* YRhPtSi2 (P4/nmm), neutral Pt-on-Y antisite, 40-atom cell: SG4 near-Fermi-level density of states (DOS, window half-width ≈ 0.4 eV) 0.364 states/eV per atom
* L12-ordered Fe3Pt, substitutional Ru impurity at the Fe site, on 1 of 24 sublattice sites: HISS (remark: doubtful: the cell isn't fully relaxed) near-Fermi-level density of states (DOS, window half-width ≈ 0.4 eV) 0.350 states/eV per atom, spin polarisation near the Fermi level -47.76 %, total magnetic moment per cell 78.08 μ_B, highest spin magnetic moment among all atomic sites 3.529 μ_B
* CaHg2 (P6/mmm, No. 191), neutral Hg on the Ca site, 36-atom supercell: HSE06 near-Fermi-level density of states (DOS, window half-width ≈ 0.4 eV) 0.399 states/eV per atom
* Mo8P5 (Pm): SG4 near-Fermi-level density of states (DOS, window half-width ≈ 0.4 eV) 0.564 states/eV per atom
* Cr3Si-type Nb3Sb, neutral Nb-site vacancy, 32-atom supercell: optB88-vdW (remark: doubtful: the average over energy may be far from the value at the Fermi level itself, and can even change the other way) near-Fermi-level density of states (DOS, window half-width ≈ 0.4 eV) 0.731 states/eV per atom
* Sr2Pd3AsP2 (Immm): rev-vdW-DF2 near-Fermi-level density of states (DOS, window half-width ≈ 0.4 eV) 0.399 states/eV per atom
* Sn2Ge5 (P-1), neutral Sn vacancy (next to 2 Ge and 2 Sn), 28-atom cell: r2SCAN near-Fermi-level density of states (DOS, window half-width ≈ 0.4 eV) 0.231 states/eV per atom
* TaRhNiCu (I-4m2, No. 119): r2SCAN+SOC near-Fermi-level density of states (DOS, window half-width ≈ 0.4 eV) 0.429 states/eV per atom
* TiRhCo2 (P4/mmm, No. 123), neutral Ti-site vacancy, 32-atom supercell: r2SCAN near-Fermi-level density of states (DOS, window half-width ≈ 0.4 eV) 0.740 states/eV per atom, spin polarisation near the Fermi level -66.70 %, total magnetic moment per cell 24.92 μ_B, highest spin magnetic moment among all atomic sites 1.799 μ_B
* Sc3Au2CuZn3 (P31m, No. 157), neutral Sc on the Au site, 27-atom supercell: PBEsol near-Fermi-level density of states (DOS, window half-width ≈ 0.4 eV) 0.703 states/eV per atom
* Ta4IrC2 (P2_1/m, No. 11), neutral Ta-site vacancy (15-fold site), 28-atom supercell: HSE06 near-Fermi-level density of states (DOS, window half-width ≈ 0.4 eV) 0.360 states/eV per atom
* CoNiInSb (Pmma, No. 51), neutral Co on the In site, 32-atom supercell: PBEsol near-Fermi-level density of states (DOS, window half-width ≈ 0.4 eV) 0.772 states/eV per atom, spin polarisation near the Fermi level -34.41 %, total magnetic moment per cell 8.281 μ_B, highest spin magnetic moment among all atomic sites 1.941 μ_B
* MgLaSi2 (I4_1/amd, No. 141), neutral Mg on the Si site (3-fold site), 32-atom supercell: HSE06 near-Fermi-level density of states (DOS, window half-width ≈ 0.4 eV) 0.190 states/eV per atom
* InMn2Rh3 (P4/mmm, No. 123): optB88-vdW near-Fermi-level density of states (DOS, window half-width ≈ 0.4 eV) 0.701 states/eV per atom, spin polarisation near the Fermi level 59.98 %, highest spin magnetic moment among all atomic sites 3.496 μ_B
* Ni7GeSb2P2 (I4/mmm, No. 139), substitutional In impurity at the Ge site, on 1 of 4 sublattice sites: PBEsol (remark: doubtful: it relaxed to a cell whose proportions differ from the given one's by over 8%) near-Fermi-level density of states (DOS, window half-width ≈ 0.4 eV) 0.413 states/eV per atom
* Sc3SeS2 (Immm, No. 71): HSE06 near-Fermi-level density of states (DOS, window half-width ≈ 0.4 eV) 0.440 states/eV per atom
* ordered Zr2Ga0.5Al0.5 (P4/mcc, No. 124): SCAN+rVV10 near-Fermi-level density of states (DOS, window half-width ≈ 0.4 eV) 1.087 states/eV per atom
* D022 TaPd3 (I4/mmm), Re substituting for Pd (site 2 of 2), 16.7% Re: WC near-Fermi-level density of states (DOS, window half-width ≈ 0.4 eV) 0.818 states/eV per atom
* L11 PtCu, substitutional Li impurity at the Pt site, on 1 of 16 sublattice sites: PBEsol near-Fermi-level density of states (DOS, window half-width ≈ 0.4 eV) 0.515 states/eV per atom
* TiPtS4 (P-3m1, No. 164), neutral Pt self-interstitial, 24-atom supercell: r2SCAN+rVV10 near-Fermi-level density of states (DOS, window half-width ≈ 0.4 eV) 0.324 states/eV per atom
* Sc8As3Te4S (R-3m, No. 166), neutral Sc-site vacancy (next to 3 As and 3 Te), 32-atom supercell: r2SCAN+SOC near-Fermi-level density of states (DOS, window half-width ≈ 0.4 eV) 0.415 states/eV per atom
* Ba4As (Pm-3m, No. 221), substitutional Ge impurity at the As site, dopant: Ge, 12.5%: SCAN+rVV10 near-Fermi-level density of states (DOS, window half-width ≈ 0.4 eV) 1.024 states/eV per atom
* Mn2Rh3Ge (Cmmm): r2SCAN near-Fermi-level density of states (DOS, window half-width ≈ 0.4 eV) 0.286 states/eV per atom, spin polarisation near the Fermi level 42.80 %, Hill-averaged shear modulus GH 88.96 GPa, Hill Young's modulus EH 230.8 GPa, highest spin magnetic moment among all atomic sites 4.101 μ_B, VRH Poisson's ratio 0.297
* Co2Al3Si (Fd-3m, No. 227): PBEsol near-Fermi-level density of states (DOS, window half-width ≈ 0.4 eV) 0.342 states/eV per atom